the aqueous cleavage of the Sn-O bond of Sn(OH)3-OGa(OH)2(H2O) (a cluster model of an oxide of In, Ga, Zn or Sn, such as IGZO or ITO) by H2O2 (keeping its O-O bond), 3 further explicit waters, etchant at 1 mol/L, a path on which the metal first binds the new group / ωB97M-V/SMD//B3LYP-D4 (remark: this method missed its lab check; the metal has fewer neighbors than in many solids, so may react far more easily than its film; the metal may hold too few waters; ωB97M-V's barriers on metals are below measured ones; forms with a further bridge, which can be much lower, were left out) / Gibbs free energy barrier at 25 °C (largest rise from the reactants or any preceding minimum) 52.2 kJ/mol / decadic logarithm of the Eyring–Polanyi rate per bond in s⁻¹ at 25 °C with etchant at 1 mol dm⁻³ 3.7
Cl-passivated Si$_{0.75}$Ge$_{0.25}$(001)-(2×1) strained to the Si lattice constant (−1.0%), reaction GeH4(g) + Cl* → H* + GeH3Cl(g) (exchange with a surface group; the two bonds swap partners) at a surface Si atom, 2.36 nm² cell / r²SCAN+rVV10 (remark: one random arrangement of the alloy) / length of the newly formed H-Si bond in the product 1.49 Å
amorphous InGaZnO$_4$ cooled from the melt at 3 K/ps, In atom (bonded to 6 O at 2.10 to 2.34 Å), defect-free, quenched sample 7 / LAK on r²SCAN geometries (remark: such values missed their lab check, which had only other elements; a learned potential made the glass; the sign means little, as η is near 1) / quadrupole coupling constant C_Q of ¹¹⁵In -179 MHz
Au boundary self-diffusion along the Σ5 (310)[001] symmetrical tilt GB in fcc Au / PBEsol (remark: the same calculation in r2SCAN missed its lab check; may depend on the cell's width) / E$_a$ along [1$\bar{3}$0], with any defect formation energy included 0.61 eV / activation energy difference relative to bulk diffusion, along the easiest direction -0.79 eV
TaN(100) (cubic, clean, distorted), F atom (bonded to Ta of the surface; one of 4 alike) of reacted SF6 (split into F2S (on Ta) and 4 × F (on Ta)), coverage 0.65 per nm² / r²SCAN+rVV10 (remark: the thin slab distorts; the surface is metastable, as it has a lower form; other products may be lower) / adsorbate–substrate bond distance d(F–Ta) 1.90 Å / z coordinate relative to the highest non-hydrogen atom of the slab without adsorbate 1.4 Å
cubic Y2O3 (space group Ia-3), Sb on Y's site, charge +2, on the Y site with 6 O at 2.28 Å / r²SCAN (remark: such values missed their lab check) / initial-state O 1s core-level binding-energy shift relative to the perfect crystal, averaged over 6 atoms 2.0 Å from the defect center 1.36 eV
H in-diffusion at Si-terminated C54 TiSi$_2$(111), axes a < b < c, 1.5 H atoms/nm², from its most stable site up to 2.15 Å deep to that 2.15 to 4.3 Å deep, no tunneling / rev-vdW-DF2 + harmonic transition-state theory (remark: not checked against measurements; the clean surface is partly reconstructed) / log10 k (k in s⁻¹) at 200 °C 8.1 / log10 k (k in s⁻¹) at 300 °C 9.0 / log10 k (k in s⁻¹) at 400 °C 9.7
4H-SiC(000$\bar{1}$) with single-bilayer steps and hydrogen passivation everywhere but the reaction site, reaction H(g) + CH3* → CH2* + H2(g) (abstraction by a radical) at a surface Si atom at a step's edge, a neighbouring Si bears H, 2.62 nm² cell / HSE06-D3(BJ)//r²SCAN+rVV10 (remark: not checked against measurements) / adsorption energy prior to reaction, negative for binding -0.03 eV / overall reaction energy, from separated reactants to separated products -0.11 eV / reaction energy to the adsorbed product state, referenced to the separated reactants, before desorption -0.17 eV / product desorption energy 0.06 eV
(0001)-oriented beta-Si$_3$N$_4$ with 6.0 OH plus 6.0 NH per nm² of surface, recoil ejection of Si(OH) from the surface, kick along the outward normal to the group Si(OH) as a whole, which has 3 Si-N bonds to the surface and whose Si lies 1.31 Å below the highest atom, 1.50 nm² cell at 0 K, one trajectory after a recoil of 22.09 eV / r²SCAN molecular dynamics / normal kinetic energy of Si(OH) at 59.42 fs 3.43 eV / normal kinetic energy of Si(OH) at 72.65 fs 2.94 eV / normal kinetic energy of Si(OH) at 87.98 fs 2.49 eV
gas-phase EI fragmentation RuCl3(OH) + e⁻ → [RuCl2(OH)]⁺ + Cl + 2e⁻ / ωB97M-V//ωB97X-D3(BJ) (remark: not checked against measurements) / thermochemical onset at 0 K 11.76 eV
the gas-phase dissociation AlH2(iPr)⁺ → AlH2 + iPr⁺ / ωB97M-V//ωB97X-D3(BJ) (remark: not checked against measurements) / dissociation energy at 0 K 1.95 eV
amorphous ZrO2, one Ne atom, at one cell's bottleneck, in a ring of 4 Zr and 4 O atoms, centred 0.75 Å from the nearest atom of the undisturbed glass, closest contact Ne to O 2.28 Å / r²SCAN on r²SCAN+rVV10 geometries (remark: not checked against measurements; a learned potential made the glass; bonds of the glass change) / overall permeation barrier along the optimal minimum-energy path (MEP) through the glass, referenced to the isolated gas species 2.95 eV / diffusion barrier (highest point on the lowest-barrier path through the glass, relative to the lowest-energy site) 2.48 eV